{"compound": "C14H16CoN6O4S2", "space_group": "P-1", "method": "r2SCAN+rVV10", "hole mass along an axis tilted 17° from [101] [m_0]": 39}